Simulation summary

monoclinic ZrHfO4 in Pc, (Ga_Hf + Si_Hf) complex, polar orthorhombic phase, Hf and Zr in alternate (001) planes, charge -1, atom: Ga with 6 O at 1.93 to 2.07 Å, part of the defect / PBEsol ΔSCF on r²SCAN geometries (remark: such values missed their lab check, which had only other elements) / Ga 2p XPS chemical shift vs. Ga on the Hf site (q = -1): -0.02 eV
free-standing wz-ZnO(0001) (bulk space group P6_3mc, thickness of 4 cation layers), bare, faces named by its polarization as cut / r²SCAN+rVV10 (remark: not checked against measurements; the film left that phase as it relaxed, and what it became depends on the search) / ECN of cation layer 1 from the P+ surface: 3.1 / ECN of cation layer 2 from the P+ surface: 3.1 / ECN of cation layer 3 from the P+ surface: 3.1 / ECN of cation layer 4 from the P+ surface: 3.1